DFT results

Within a dielectric-dependent hybrid+SOC, β-AlGaO3/β-Al0.75In0.25GaO3 on β-Al0.75In0.25GaO3(001) (remark: this method failed a lab check: barrier for holes) is found to have a hole barrier from the first layer into the second layer of -0.063 eV.

Within a dielectric-dependent hybrid+SOC, the junction between β-(Al₀.₆₂₅Ga₀.₃₇₅)₂O₃ and β-Al₀.₂₅In₀.₂₅Ga₁.₅O₃, pseudomorphic on β-Al₀.₂₅Ga₁.₇₅O₃(010) (remark: this method failed a lab check: barrier for holes) is found to have a hole barrier from the first layer into the second layer of -0.071 eV.